Computed values

Crystal  Case  Theory  Remark  Molecular adsorption energy (negative if bound) [eV]
pristine Mo(110)  MoF6 adsorbed on a full inhibitor layer of pyridine (bound by pyridine → C5H4N* + ½ H2; 4.6 per nm²), 1.54 nm² cell  r2SCAN+rVV10  not checked against measurements; the adsorbed precursor is ionized, so this holds only at about one per cell  -2.41
bare Ru(0001)  tricarbonyl(trimethylenemethane)ruthenium adsorbed on a full inhibitor layer of phenol (bound by phenol → C6H5O* + ½ H2; 2.5 per nm²), less one molecule per cell,, 1.57 nm² cell  optB88-vdW//r2SCAN+rVV10  not checked against measurements  -3.35
amorphous HfO2 with 6.7 OH per nm², carrying the product of Mo(cht)(CO)3 → Mo(cht)(CO)2* + CO  H2 adsorbed, 1.19 nm² cell  optB88-vdW//r2SCAN+rVV10  not checked against measurements; one patch of a glass that a learned potential made; the precursor's own reaction is doubtful; the reference surface relaxed to a lower form  -0.13
clean TiN(100)  (ethylcyclopentadienyl)(pyrrolyl)ruthenium adsorbed on a full inhibitor layer of bis(dimethylamino)dimethylsilane (bound by SiMe2(NMe2)2 → SiC4H12N* + C2H6N*; 1.1 per nm²), less one molecule per cell,, 1.78 nm² cell  rev-vdW-DF2//r2SCAN+rVV10  not checked against measurements  -2.34
pristine Cu(111)  bis(2,4-dimethylpentadienyl)ruthenium adsorbed on a full inhibitor layer of butanethiol (bound by BuSH → C4H9S* + ½ H2; 6.1 per nm²), less one molecule per cell,, 1.48 nm² cell  optB88-vdW//r2SCAN+rVV10  not checked against measurements  -0.83
pristine Pt(111)  (1,3-cyclohexadiene)(p-cymene)ruthenium adsorbed, 1.07 nm² cell  r2SCAN+rVV10  crowded by its periodic images; its electronic state is in doubt; the adsorbed molecule has a nearly broken bond  -3.45
amorphous TiO2 with 4.1 OH per nm², carrying the product of O-H* + RuCp2 → O-Ru(C5H5)* + CpH  H2 adsorbed, 1.46 nm² cell  HSE06-D3(BJ)//r2SCAN+rVV10  not checked against measurements; includes a rearrangement of the surface; one patch of a glass that a learned potential made  -0.39
wurtzite CoO(0001) with 5.7 bridging OH per nm² (a model of cobalt's native oxide)  dicarbonyl(cyclopentadienyl)(ethyl)ruthenium adsorbed, 1.40 nm² cell  HSE06-D3(BJ)//r2SCAN+rVV10  not checked against measurements  -0.83
amorphous MoO₃ with 4.1 OH/nm² (model of the native oxide on Mo)  bis(ethylcyclopentadienyl)ruthenium adsorbed on a full inhibitor layer of ethanol (bound by EtOH + OH* → C2H5O* + H2O; 3.4 per nm²), less one molecule per cell,, 1.46 nm² cell  rev-vdW-DF2//r2SCAN+rVV10  not checked against measurements; one patch of a glass that a learned potential made; the adsorbed precursor is ionized, so this holds only at about one per cell  -0.76
OH-terminated amorphous SiO₂ (4.1 OH nm⁻²)  bis(ethylcyclopentadienyl)ruthenium adsorbed on a full inhibitor layer of (tert-butyl)(dimethylamino)dimethylsilane (bound by SiMe2(tBu)(NMe2) + H* → SiC6H15* + C2H7N; 2.1 per nm²), less one molecule per cell,, 1.45 nm² cell  rev-vdW-DF2//r2SCAN+rVV10  not checked against measurements; one patch of a glass that a learned potential made; the slab has a lower form  -0.80
bare W(110)  MoOCl4 adsorbed on a full inhibitor layer of aniline (bound by aniline → C6H6N* + ½ H2; 2.7 per nm²), less one molecule per cell,, 1.48 nm² cell  rev-vdW-DF2//r2SCAN+rVV10  not checked against measurements; its electronic state is in doubt  -5.51
clean C54-TiSi₂(001) surface  H2O adsorbed on a full inhibitor layer of acetic acid (bound by AcOH → C2H3O2* + H*; 3.2 per nm²), 1.57 nm² cell  RPBE//r2SCAN+rVV10  r2SCAN+rVV10 missed its lab check on layers' densities and losses; includes a rearrangement of the surface; the slab has a lower form  -0.29
pristine Co(0001)  dicarbonyl(cyclopentadienyl)cobalt adsorbed on a full inhibitor layer of butanethiol (bound by BuSH → C4H9S* + ½ H2; 6.1 per nm²), less one molecule per cell,, 1.47 nm² cell  optB88-vdW//r2SCAN+rVV10  not checked against measurements  -0.49
bare Ir(111)  MoO2Cl2 adsorbed on a full inhibitor layer of butanethiol (bound by BuSH → C4H9S* + ½ H2; 5.7 per nm²), 1.59 nm² cell  optB88-vdW//r2SCAN+rVV10  not checked against measurements  -0.70
Cu2O(100) with 5.6 bridging OH per nm² (a model of copper's native oxide), carrying the product of O-H* + WCl5 → O-WCl4* + HCl  H2 adsorbed, 1.43 nm² cell  HSE06-D3(BJ)//r2SCAN+rVV10  not checked against measurements  0.05
amorphous Si₃N₄ film surface with NH₂ and NH site densities of 4.3 and 4.3 nm⁻², respectively  (1,3-cyclohexadiene)(methylcyclopentadienyl)iridium adsorbed, 1.16 nm² cell  r2SCAN+rVV10  not checked against measurements; one patch of a glass that a learned potential made; the slab has a lower form  -0.94
distorted cubic TaN(100), bare  (cyclopentadienyl)trimethoxohafnium adsorbed, 1.54 nm² cell  optB88-vdW//r2SCAN+rVV10  not checked against measurements; a structure isn't fully relaxed; its electronic state is in doubt; the ideal slab's distortion is peculiar to this cell  -4.18
dimerized Ge(100)-(2×1) surface saturated with one H atom per dimer atom  aniline adsorbed, 1.28 nm² cell  rev-vdW-DF2//r2SCAN+rVV10  not checked against measurements  -0.36
a-Al₂O₃ (F coverage: 7.2 nm⁻²)  tricarbonyl(trimethylenemethane)ruthenium adsorbed on a full inhibitor layer of (dimethylamino)trimethylsilane (bound by SiMe3(NMe2) → SiMe3(NMe2)*; 0.9 per nm²), 1.11 nm² cell  HSE06-D3(BJ)//r2SCAN+rVV10  not checked against measurements; one patch of a glass that a learned potential made; the slab has a lower form  -0.91
pristine Ta(110)  (dimethylamino)trimethylsilane adsorbed, 1.23 nm² cell  optB88-vdW//r2SCAN+rVV10  not checked against measurements  -1.03
O-MoOF₃*-bearing hydroxylated monoclinic ZrO₂(1̄11) (4.5 bridging OH per nm²), from O-H* + MoOF₄ → O-MoOF₃* + HF  H2 adsorbed, 1.33 nm² cell  HSE06-D3(BJ)//r2SCAN+rVV10  not checked against measurements; includes a rearrangement of the surface  -0.17
(NH₂ + H)/Si(100)-(2×1) (1 NH₂ and 1 H per dimer, all NH₂ on the same side of the row)  methoxo(methyl)bis(methylcyclopentadienyl)hafnium adsorbed, 1.18 nm² cell  ωB97M-V//r2SCAN+rVV10  not checked against measurements; crowded by its periodic images  -0.93
bare Rh(111)  RuO4 adsorbed, 0.99 nm² cell  RPBE//r2SCAN+rVV10  not checked against measurements; a bond of the adsorbed molecule is much longer than in the gas; its electronic state is in doubt; r2SCAN+rVV10's magnetism here may be an artefact  -0.99
hydroxyl-covered wurtzite ZnO(0001) (bridging OH coverage 5.6 nm⁻²)  (cyclopentadienyl)tris(dimethylamido)hafnium adsorbed, 1.08 nm² cell  r2SCAN+rVV10  not checked against measurements; a lower, reacted state exists; includes a rearrangement of the surface; the adsorbed molecule has a nearly broken bond; the polar slab has an unscreened field  -2.30